Calculated properties

Crystal; System; Method; Remark; Result
the gas-phase ligand exchange ScCl3 + SiF4 → ScCl2F + SiClF3; -; transition-state theory with Eckart tunneling on PBE0-D3(BJ)//ωB97X-D3(BJ); "not checked against measurements; part of the path wasn't followed, so the barrier may be higher"; "log10 of the rate constant in cm³ molecule⁻¹ s⁻¹ (100 °C, high-pressure limit) -15.3; log10 of the rate constant in cm³ molecule⁻¹ s⁻¹ (200 °C, high-pressure limit) -15.1; log10 of the rate constant in cm³ molecule⁻¹ s⁻¹ (300 °C, high-pressure limit) -14.9; log10 of the rate constant in cm³ molecule⁻¹ s⁻¹ (400 °C, high-pressure limit) -14.7"
gas-phase protonolysis Si(CH₃)₃(N(CH₃)₂) + CH₃SH → Si(CH₃)₃(SCH₃) + HN(CH₃)₂; -; transition-state theory with Eckart tunneling on PW6B95-D3(BJ)//ωB97X-D3(BJ); "the same calculation in ωB97M-V missed its lab check on rates; part of the path wasn't followed, so the barrier may be higher"; "log10 of the rate constant in cm³ molecule⁻¹ s⁻¹ (100 °C, high-pressure limit) -27.4; log10 of the rate constant in cm³ molecule⁻¹ s⁻¹ (200 °C, high-pressure limit) -24.9; log10 of the rate constant in cm³ molecule⁻¹ s⁻¹ (300 °C, high-pressure limit) -23.3; log10 of the rate constant in cm³ molecule⁻¹ s⁻¹ (400 °C, high-pressure limit) -22.1"
reaction of SiBr₄ with CH₃CH(CH₃)OH to form SiBr₃OCH(CH₃)₂ and HBr in the gas phase; -; transition-state theory with Eckart tunneling on ωB97M-V//ωB97X-D3(BJ); "this method missed its lab check on rates; part of the path wasn't followed, so the barrier may be higher"; "log10 of the rate constant in cm³ molecule⁻¹ s⁻¹ (100 °C, high-pressure limit) -22.0; log10 of the rate constant in cm³ molecule⁻¹ s⁻¹ (200 °C, high-pressure limit) -20.6; log10 of the rate constant in cm³ molecule⁻¹ s⁻¹ (300 °C, high-pressure limit) -19.7; log10 of the rate constant in cm³ molecule⁻¹ s⁻¹ (400 °C, high-pressure limit) -19.0"
reaction of Ta(CH₃)₃ClI with HI to form Ta(CH₃)₃I₂ and HCl in the gas phase; -; transition-state theory with Eckart tunneling on PW6B95-D3(BJ)//ωB97X-D3(BJ); the same calculation in ωB97M-V missed its lab check on rates; "log10 of the rate constant in cm³ molecule⁻¹ s⁻¹ (100 °C, high-pressure limit) -22.1; log10 of the rate constant in cm³ molecule⁻¹ s⁻¹ (200 °C, high-pressure limit) -20.4; log10 of the rate constant in cm³ molecule⁻¹ s⁻¹ (300 °C, high-pressure limit) -19.2; log10 of the rate constant in cm³ molecule⁻¹ s⁻¹ (400 °C, high-pressure limit) -18.3"
gas-phase abstraction Pt(MeCp)(CH3)3 + CF3 → Pt(MeCp)(CH2)(CH3)2 + CHF3; -; transition-state theory with Eckart tunneling on ωB97M-V//ωB97X-D3(BJ); not checked against measurements; "log10 of the rate constant in cm³ molecule⁻¹ s⁻¹ (100 °C, high-pressure limit) -16.9; log10 of the rate constant in cm³ molecule⁻¹ s⁻¹ (200 °C, high-pressure limit) -16.5; log10 of the rate constant in cm³ molecule⁻¹ s⁻¹ (300 °C, high-pressure limit) -16.2; log10 of the rate constant in cm³ molecule⁻¹ s⁻¹ (400 °C, high-pressure limit) -16.0"
the gas-phase ligand exchange SiH2(OCH3)2 + SiH4 → SiH3OCH3 + SiH3OCH3; -; transition-state theory with Eckart tunneling on CCSD(T)//ωB97X-D3(BJ); "not checked against measurements; part of the path wasn't followed, so the barrier may be higher"; "log10 of the rate constant in cm³ molecule⁻¹ s⁻¹ (100 °C, high-pressure limit) -29.4; log10 of the rate constant in cm³ molecule⁻¹ s⁻¹ (200 °C, high-pressure limit) -26.0; log10 of the rate constant in cm³ molecule⁻¹ s⁻¹ (300 °C, high-pressure limit) -23.8; log10 of the rate constant in cm³ molecule⁻¹ s⁻¹ (400 °C, high-pressure limit) -22.2"
gas-phase oxidative addition NbCp(CO)3 + SiH2Cl2 → NbH(SiHCl2)Cp(CO)3; -; transition-state theory with Eckart tunneling on PW6B95-D3(BJ)//ωB97X-D3(BJ); "the same calculation in ωB97M-V missed its lab check on rates; in ωB97M-V at 300 °C it's limited by collisions, so only an upper bound; overstated, as the saddle lies below the reactants; may be far slower at low pressure"; "log10 of the rate constant in cm³ molecule⁻¹ s⁻¹ (100 °C, high-pressure limit) -9.6; log10 of the rate constant in cm³ molecule⁻¹ s⁻¹ (200 °C, high-pressure limit) -9.5; log10 of the rate constant in cm³ molecule⁻¹ s⁻¹ (300 °C, high-pressure limit) -9.5; log10 of the rate constant in cm³ molecule⁻¹ s⁻¹ (400 °C, high-pressure limit) -9.5"
gas-phase ligand exchange MoO2(acac)2 + BH3 → MoH(O)2(acac) + BH2OC(CH3)(CHC(CH3)(O)); acac: acetylacetonate; transition-state theory with Eckart tunneling on PW6B95-D3(BJ)//ωB97X-D3(BJ) (ωB97X-V for some structures); "not checked against measurements; overstated, as the saddle lies below the reactants"; "log10 of the rate constant in cm³ molecule⁻¹ s⁻¹ (100 °C, high-pressure limit) -12.3; log10 of the rate constant in cm³ molecule⁻¹ s⁻¹ (200 °C, high-pressure limit) -12.6; log10 of the rate constant in cm³ molecule⁻¹ s⁻¹ (300 °C, high-pressure limit) -12.8; log10 of the rate constant in cm³ molecule⁻¹ s⁻¹ (400 °C, high-pressure limit) -12.9"
bimolecular gas-phase exchange Co(CH₂CHCH₂)(CO)₃ + BCl₃ → CoCl(CO)₃ + BCl₂CH₂CHCH₂; -; transition-state theory with Eckart tunneling on r2SCAN-D4//ωB97X-D3(BJ) (ωB97X-V for some structures); "not checked against measurements; part of the path wasn't followed, so the barrier may be higher; needs a change of spin, so may be far slower"; "log10 of the rate constant in cm³ molecule⁻¹ s⁻¹ (100 °C, singlet path, high-pressure limit) -29.9; log10 of the rate constant in cm³ molecule⁻¹ s⁻¹ (200 °C, singlet path, high-pressure limit) -26.8; log10 of the rate constant in cm³ molecule⁻¹ s⁻¹ (300 °C, singlet path, high-pressure limit) -24.8; log10 of the rate constant in cm³ molecule⁻¹ s⁻¹ (400 °C, singlet path, high-pressure limit) -23.3"
Co(acac)2 + SiHCl₃ → Co(SiCl₃)(acac) + Hacac (gas-phase silylation); Hacac: acetylacetone (enol), acac: acetylacetonate; transition-state theory with Eckart tunneling on ωB97M-V//ωB97X-D3(BJ); not checked against measurements; "log10 of the rate constant in cm³ molecule⁻¹ s⁻¹ (100 °C, high-pressure limit) -33.8; log10 of the rate constant in cm³ molecule⁻¹ s⁻¹ (200 °C, high-pressure limit) -29.8; log10 of the rate constant in cm³ molecule⁻¹ s⁻¹ (300 °C, high-pressure limit) -27.2; log10 of the rate constant in cm³ molecule⁻¹ s⁻¹ (400 °C, high-pressure limit) -25.3"
bimolecular gas-phase exchange CrO₂Cl₂ + SiH₂Cl₂ → CrH(O)₂Cl + SiHCl₃; -; transition-state theory with Eckart tunneling on PW6B95-D3(BJ)//ωB97X-D3(BJ); not checked against measurements; "log10 of the rate constant in cm³ molecule⁻¹ s⁻¹ (100 °C, high-pressure limit) -28.6; log10 of the rate constant in cm³ molecule⁻¹ s⁻¹ (200 °C, high-pressure limit) -25.7; log10 of the rate constant in cm³ molecule⁻¹ s⁻¹ (300 °C, high-pressure limit) -23.8; log10 of the rate constant in cm³ molecule⁻¹ s⁻¹ (400 °C, high-pressure limit) -22.5"
gas-phase abstraction ScCp2Cl + CH3 → ScCp2 + CH3Cl; -; transition-state theory with Eckart tunneling on ωB97M-V//ωB97X-D3(BJ); not checked against measurements; "log10 of the rate constant in cm³ molecule⁻¹ s⁻¹ (100 °C, high-pressure limit) -29.0; log10 of the rate constant in cm³ molecule⁻¹ s⁻¹ (200 °C, high-pressure limit) -25.8; log10 of the rate constant in cm³ molecule⁻¹ s⁻¹ (300 °C, high-pressure limit) -23.6; log10 of the rate constant in cm³ molecule⁻¹ s⁻¹ (400 °C, high-pressure limit) -22.1"